First-principles data

Task: estimate the r²SCAN result for a free-standing (10-10) slab, 0.44 nm thick, of Al3Pt2 (space group P-3m1, #164) (4 atomic layers, symmetric Al termination) (remark: this method missed its lab check on elements' work functions).
Answer: work function Φ 4.09 eV

Task: estimate the rev-vdW-DF2 result for the reaction Rh(C2H4)2(acac)* → Rh(C2H4)2* + acac* on Rh(111) precovered with 5.1 C2H5 per nm² (1.57 nm² cell, acac: acetylacetonate) (remark: this method missed its lab check on clean surfaces' barriers; DFT didn't follow the whole path; it binds differently on the clean surface).
Answer: coverage-induced shift of the transition-state energy from its clean-surface value, both relative to the gas phase 4.02 eV

Q: What does HSE06 ΔSCF on r2SCAN geometries give for an O atom (neighbours Zn at 1.97 Å (which has 5 O), Zn at 2.03 Å (4 O), Zn at 2.04 Å (4 O), Zn at 2.06 Å (4 O), Zn at 2.50 Å (5 O); 2.85 Å from the defect) at an O vacancy holding one H (charge -1; as H on metal; the missing O was bonded to 4 Zn; nearest metals Zn at 1.7 Å, Zn at 1.8 Å, Zn at 2.3 Å, Zn at 3.2 Å and Zn at 3.4 Å) in amorphous In-Zn oxide (In:Zn = 1:2) (remark: not checked against measurements; a learned potential made the glass; it may ionize in a larger cell; metals trap two of the electrons, and in HSE06 such forms are almost never as stable as charge +1; includes a lasting rearrangement of the glass; without the cell's charged background, about 0.2 eV higher per unit of positive charge)?
A: The core-electron binding energy shift ΔCEBE of O 1s from the O mean in the defect-free film is 0.15 eV.

Q: What does r2SCAN+rVV10 give for a gain peak (mostly the C-C stretch of CH2 bonded to C and Ru) in the infrared difference spectrum (after less before, reacting groups only, field normal to the surface, 20 cm-1 line width) of the step Ru(dmbd)(CO)3 → Ru(dmbd)(CO)2* + CO (dmbd = 2,3-dimethylbutadiene) on hydroxylated α-Al2O3(0001), with 15.3 bridging OH per nm² (1.4 nm² cell) (remark: not checked against measurements; the product may have lower forms)?
A: The IR intensity increase ΔI per cell, as one line of the same peak height is 4.3 km/mol.